Calculated properties

Formula, Symmetry, System, Method, Cell parameter a [Å], Unit-cell parameter b [Å], Unit cell dimension c [Å], Density [g cm⁻³], Nearest-neighbor distance averaged over all atoms [Å], Smallest first-neighbour distance of oxygen [Å]
SnGe3O8, "Immm, orthorhombic", -2.4% uniaxial strain parallel to [010], PBEsol, 6.010, 6.192, 6.423, 6.455, 1.897, 1.861